First-principles data

PBE gives FeSi (space group C2/m) a minimum Fe–neighbor distance d_min of 2.330 Å.